compound & functional & result \\
\hline
GaSb, doped with 10^19.95 cm⁻³ Zn, grown at 700 °C with anion share 1 & VASP (PBEsol with hybrid band edges) & decimal logarithm of the hole number density per cubic centimetre 19.95; E$_{A}$ − E$_{V}$ 0.0107 eV; common logarithm of the solubility per cubic centimeter 20.52; μ − μ$_{sat}$ -0.336 eV \\
GaAs–AlAs alloy (30% AlAs) doped with Ge to 10^18 cm⁻³ and grown at 800 °C at anion share 0.5 & VASP (PBEsol with hybrid band edges) & decimal logarithm of the hole number density per cubic centimetre 16.01; μ − μ$_{sat}$ -0.331 eV \\